DFT results

I-43m Li3NbO4(100) on P4mm PbTiO3(210) was studied in r²SCAN+rVV10 with HSE06 band edges, where its valence offset (film less substrate) equals -1.72 eV and its conduction offset (film less substrate) equals 0.906 eV.
P21/m Zn3Mo2O9(001) on I4/mmm Ba4Sb2O(001) was studied in r²SCAN+rVV10 with HSE06 band edges, where its valence offset (film less substrate) equals -4.13 eV and its conduction offset (film less substrate) equals -0.681 eV.